Simulation summary

| compound | symmetry | case | theory | result |
|---|---|---|---|---|
| rhombohedral NaLiTa2O6 | No. 146 | R3 order with 100% unlike pairs | evGW0@r2SCAN | calculated band gap 5.42 eV |
| Zr2WTi2C5 | R3m | R3m order with 12% unlike pairs | DFT-r2SCAN | formation energy from the elements -0.81 eV atom⁻¹ |